{"formula": "gas-phase reaction e + Nb(SiH3)F4 → SiH3⁺ + NbF4 + 2e", "xc": "B2GP-PLYP-D3(BJ)//ωB97X-D3(BJ)", "remark": "not checked against measurements", "thermochemical onset at 0 K [eV]": 9.85}
{"formula": "gas-phase dissociative ionization e⁻ + SbMe2(iPr) → SbMe(iPr) + CH3⁺ + 2 e⁻", "xc": "r²SCAN-D4//ωB97X-D3(BJ)", "remark": "not checked against measurements", "thermochemical onset at 0 K [eV]": 12.47}
{"formula": "the gas-phase dissociative ionization e⁻ + Ga(allyl)Me2 → GaMe2 + allyl⁺ + 2 e⁻", "xc": "ωB97M-V//ωB97X-D3(BJ)", "remark": "not checked against measurements", "thermochemical onset at 0 K [eV]": 10.57}
{"formula": "gas-phase negative ion formation via e⁻ + CH2I → CHI⁻ + H", "xc": "CCSD(T)//ωB97X-D3(BJ)", "remark": "not checked against measurements", "thermochemical onset at 0 K [eV]": 2.68}
{"formula": "the gas-phase ion-pair formation e⁻ + Ta(NtBu)F2 → TaF2⁻ + NtBu⁺ (rearranged) + e⁻", "xc": "B2GP-PLYP-D3(BJ)//ωB97X-D3(BJ)", "remark": "not checked against measurements; a ground state's spin is unsure", "thermochemical onset at 0 K [eV]": 10.87}
{"formula": "gas-phase dissociative electron attachment e⁻ + SiF3(SMe) → SiF3 + SMe⁻", "xc": "r²SCAN-D4//ωB97X-D3(BJ)", "remark": "not checked against measurements", "thermochemical onset at 0 K [eV]": 2.12}
{"formula": "the gas-phase dissociative electron attachment e⁻ + ZrCl4(NHMe2) → ZrCl4⁻ + HNMe2", "xc": "ωB97M-V//ωB97X-D3(BJ)", "remark": "not checked against measurements", "thermochemical onset at 0 K [eV]": -0.58}
{"formula": "H⁻ formation from gaseous OsH2 by electron-induced ion-pair dissociation, leaving OsH⁺", "xc": "CCSD(T)//ωB97X-D3(BJ)", "remark": "not checked against measurements", "thermochemical onset at 0 K [eV]": 10.18}
{"formula": "gas-phase dissociative ionization e⁻ + YH(NHMe)2 → YH(NHMe)⁺ + NHMe + 2 e⁻", "xc": "B2GP-PLYP-D3(BJ)//ωB97X-D3(BJ)", "remark": "not checked against measurements", "thermochemical onset at 0 K [eV]": 9.56}
{"formula": "electron-induced loss of a singly charged fluorine cation from gas-phase SiF2ClBr leaving neutral SiFClBr and 2 free electrons", "xc": "ωB97M-V//ωB97X-D3(BJ)", "remark": "not checked against measurements", "thermochemical onset at 0 K [eV]": 24.14}
{"formula": "electron-induced heterolytic cleavage of gas-phase Fe(O2CH) into the Fe cation and the O2CH anion", "xc": "r²SCAN-D4//ωB97X-D3(BJ)", "remark": "not checked against measurements; a ground state's spin is unsure", "thermochemical onset at 0 K [eV]": 8.35}
{"formula": "the gas-phase dissociative ionization e⁻ + Ru(CO)3(PH3) → Ru(CO)3 + PH3⁺ + 2 e⁻", "xc": "B2GP-PLYP-D3(BJ)//ωB97X-D3(BJ)", "remark": "not checked against measurements", "thermochemical onset at 0 K [eV]": 11.45}
{"formula": "the gas-phase dissociative ionization e⁻ + GeMe3(tBu) → GeMe3⁺ + tBu + 2 e⁻", "xc": "ωB97M-V//ωB97X-D3(BJ)", "remark": "not checked against measurements", "thermochemical onset at 0 K [eV]": 9.32}
{"formula": "gas-phase dissociative ionization e⁻ + InCl(NMe2)2 → In(NMe2)2 + Cl⁺ + 2 e⁻", "xc": "r²SCAN-D4//ωB97X-D3(BJ)", "remark": "not checked against measurements", "thermochemical onset at 0 K [eV]": 16.85}
{"formula": "the gas-phase dissociative electron attachment e⁻ + ScH2(OH) → ScH2⁻ + OH", "xc": "r²SCAN-D4//ωB97X-D3(BJ)", "remark": "not checked against measurements", "thermochemical onset at 0 K [eV]": 4.66}
{"formula": "process e⁻ + Cu(OH)2 → Cu(OH)⁻ + OH (DEA, gas phase)", "xc": "ωB97M-V//ωB97X-D3(BJ)", "remark": "not checked against measurements; the double hybrid and the other functionals disagree", "thermochemical onset at 0 K [eV]": 2.05}
{"formula": "gas-phase DEA reaction SeO2Cl + e⁻ → SeO2 + Cl⁻", "xc": "CCSD(T)//ωB97X-D3(BJ)", "remark": "not checked against measurements", "thermochemical onset at 0 K [eV]": -3.07}
{"formula": "gas-phase dissociative ionization e⁻ + Zn(NMe2) → Zn + NMe2⁺ + 2 e⁻", "xc": "r²SCAN-D4//ωB97X-D3(BJ)", "remark": "not checked against measurements; a ground state's spin is unsure; the ion is taken intact, though it has a lower isomer", "thermochemical onset at 0 K [eV]": 9.04}
{"formula": "gas-phase dissociative ionization e⁻ + WO2(NMe2) → WO2⁺ + NMe2 + 2 e⁻", "xc": "CCSD(T)//ωB97X-D3(BJ)", "remark": "not checked against measurements", "thermochemical onset at 0 K [eV]": 12.98}
{"formula": "gas-phase dissociative electron attachment e⁻ + n-C3F7OCH3 → CH3OCF2CFCF3⁻ + F", "case": "parent molecule: heptafluoropropyl methyl ether", "xc": "ωB97M-V//ωB97X-D3(BJ)", "remark": "not checked against measurements", "thermochemical onset at 0 K [eV]": 2.73}
{"formula": "the gas-phase dissociative electron attachment e⁻ + RhF2Cl → RhFCl⁻ + F", "xc": "ωB97M-V//ωB97X-D3(BJ)", "remark": "not checked against measurements", "thermochemical onset at 0 K [eV]": -0.20}
{"formula": "the gas-phase dissociative ionization e⁻ + Ru(CO)2(PH3) → Ru(CO)2⁺ + PH3 + 2 e⁻", "xc": "ωB97M-V//ωB97X-D3(BJ)", "remark": "not checked against measurements; unsure, as CCSD(T) disagrees", "thermochemical onset at 0 K [eV]": 8.55}
{"formula": "gas-phase dissociative ionization e⁻ + HfMe(NMe2) → HfMe + NMe2⁺ + 2 e⁻", "xc": "ωB97M-V//ωB97X-D3(BJ)", "remark": "not checked against measurements; the spin-orbit correction may lower a closed shell slightly too much; a ground state's spin is unsure; the ion is taken intact, though it has a lower isomer", "thermochemical onset at 0 K [eV]": 12.74}
{"formula": "gas-phase dissociative ionization e⁻ + AlH(OiPr) → AlH⁺ + OiPr + 2 e⁻", "xc": "r²SCAN-D4//ωB97X-D3(BJ)", "remark": "not checked against measurements", "thermochemical onset at 0 K [eV]": 11.65}
{"formula": "gas-phase dissociative electron attachment e⁻ + HfH(vinyl)3 → Hf(vinyl)3 + H⁻", "xc": "B2GP-PLYP-D3(BJ)//ωB97X-D3(BJ)", "remark": "not checked against measurements", "thermochemical onset at 0 K [eV]": 2.79}
{"formula": "BCl⁺ + NH3 + 2e⁻ channel in electron ionization of gas-phase BCl(NH3)", "xc": "B2GP-PLYP-D3(BJ)//ωB97X-D3(BJ)", "remark": "not checked against measurements", "thermochemical onset at 0 K [eV]": 9.96}
{"formula": "gas-phase DEA reaction GeHF + e⁻ → GeH + F⁻", "xc": "r²SCAN-D4//ωB97X-D3(BJ)", "remark": "not checked against measurements", "thermochemical onset at 0 K [eV]": 1.99}
{"formula": "the gas-phase dissociative electron attachment e⁻ + Nb(OEt)4 → Nb(OEt)3⁻ + OEt", "xc": "B2GP-PLYP-D3(BJ)//ωB97X-D3(BJ)", "remark": "not checked against measurements; spin-contaminated; a structure keeps a stray imaginary mode", "thermochemical onset at 0 K [eV]": 4.03}
{"formula": "the gas-phase dissociative ionization e⁻ + InMe(NiPr2) → InMe + NiPr2⁺ (rearranged) + 2 e⁻", "xc": "ωB97M-V//ωB97X-D3(BJ)", "remark": "not checked against measurements", "thermochemical onset at 0 K [eV]": 6.13}
{"formula": "gas-phase dissociative electron attachment e⁻ + GeEtCl2 → GeCl2 + C2H5⁻", "xc": "PBE0-D3(BJ)//ωB97X-D3(BJ)", "remark": "not checked against measurements", "thermochemical onset at 0 K [eV]": 1.59}
{"formula": "gas-phase dissociative ionization e⁻ + BF3(OMe2) → BF2(OMe2)⁺ + F + 2 e⁻", "xc": "ωB97M-V//ωB97X-D3(BJ)", "remark": "not checked against measurements", "thermochemical onset at 0 K [eV]": 12.31}
{"formula": "e + AuF3 → F + AuF2+ + 2e (dissociative ionization, gas phase)", "xc": "B2GP-PLYP-D3(BJ)//ωB97X-D3(BJ)", "remark": "not checked against measurements", "thermochemical onset at 0 K [eV]": 13.77}